Formula; Case; Theory; Remark; Result
PH₃* → PH₂* + H* on Al/Ir-terminated IrAl(110); -; rev-vdW-DF2; this method missed its lab check; "activation barrier relative to the adsorbed reactant 0.34 eV; apparent activation energy relative to the gas-phase reactant -1.45 eV"
CH₃CHC* → CH₂CHC* + H* on Al/Sc-terminated Al₃Sc(111); -; r2SCAN+rVV10//rev-vdW-DF2; the same calculation in rev-vdW-DF2 missed its lab check; activation barrier relative to the adsorbed reactant 0.78 eV
the reaction CFCO* → CF* + CO* on Ru(0001); -; optB88-vdW//rev-vdW-DF2; the same calculation in rev-vdW-DF2 missed its lab check; activation barrier relative to the adsorbed reactant 0.25 eV
the reaction CH2C* → CH2* + C* on Si-terminated TaSi2(10-12); -; r2SCAN+rVV10//rev-vdW-DF2; the same calculation in rev-vdW-DF2 missed its lab check; activation barrier relative to the adsorbed reactant 1.16 eV
SiCl* dissociation to Cl* and Si* on the Ir(111) surface; -; optB88-vdW//rev-vdW-DF2; the same calculation in rev-vdW-DF2 missed its lab check; activation barrier relative to the adsorbed reactant 0.92 eV
Al(CH₃)₂Cl* → Al(CH₃)Cl* + CH₃* on Al-terminated γ-TiAl(110); -; RPBE//rev-vdW-DF2; -; "activation barrier relative to the adsorbed reactant 0.08 eV; apparent activation energy relative to the gas-phase reactant -0.42 eV"
bond scission of adsorbed NH₂N that gives NH₂* and N* on molybdenum (321); -; rev-vdW-DF2; this method missed its lab check; activation barrier relative to the adsorbed reactant 0.49 eV
elementary step CH₃I* → CH₃* + I* on the Si-terminated (011) surface of MnP-type RhSi (axes b < a < c); -; RPBE//rev-vdW-DF2; -; "activation barrier relative to the adsorbed reactant 0.67 eV; apparent activation energy relative to the gas-phase reactant 0.65 eV"
the reaction CH3CH2CH2* → CH3CH2CH* + H* on Pt(111); -; RPBE//rev-vdW-DF2; -; activation barrier relative to the adsorbed reactant 0.75 eV
the reaction Al(CH3CH(CH2)CH3)(iPr-amd)* → Al(iPr-amd)* + CH3CH(CH2)CH3* on Al/Co-terminated CoAl(110); iPr-amd: N,N'-diisopropylacetamidinate; RPBE//rev-vdW-DF2; the top lies below the separated reactants or products; activation barrier relative to the adsorbed reactant -0.12 eV
SiCl₃I(a) → SiCl₃(a) + I(a) on Si-terminated C54-TiSi₂(111) with 8.8 atoms/nm² of predeposited Si; periodic surface cell of 1.36 square nanometres; RPBE//rev-vdW-DF2; the reactant is unbound in this method, so this means little; activation barrier relative to the adsorbed reactant 0.76 eV
MoCl* → Mo* + Cl* on Si-terminated tetragonal MoSi₂(112); -; r2SCAN+rVV10//rev-vdW-DF2; the same calculation in rev-vdW-DF2 missed its lab check; activation barrier relative to the adsorbed reactant 1.17 eV